Calculated properties

We ran HSE06 on Co at an interstitial site in monoclinic HfO₂ (P2₁/c) (overall spin moment 2 μB when the defect charge is +1, 1 μB when it is 0, metastable arrangement when it is 0) (remark: the host also self-traps holes; such values missed their lab check) and found that its emission bandwidth at 0 K for hole capture by a center of charge 0 is 0.44 eV.